First-principles data

| Formula | System | Functional | Remark | Specific surface energy (mean of both faces, relative to the equally strained crystal and free H2O at 0 K) [J/m2] | Energy relative to the bulk monoclinic (P21/c) phase without strain and free H2O at 0 K [meV per cation] | Bulk energy difference ΔE (equally strained parent crystal minus unstrained monoclinic P21/c) [meV per cation] |
|---|---|---|---|---|---|---|
| polar o-phase (Pca21) ZrO$_{2}$ (001) film with 6 layers of metal ions and vacuum on both sides | polarization axis c, +1.5% applied biaxial strain, 1 OH⁻ bound to the positively poled surface and as many H⁺ to the negatively poled one per 27 Å² cell | LDA on r2SCAN+rVV10 geometries | not checked against measurements | 1.23 | 440.1 | 87.1 |